DFT results

## Fe2P in Pnma, (001) surface, 12.9 Å film
PBEsol results
net spin moment: 0.7 μB per atom

## MgCe6Sn intermetallic in No. 123
PBEsol results
E_form: -0.1 eV/atom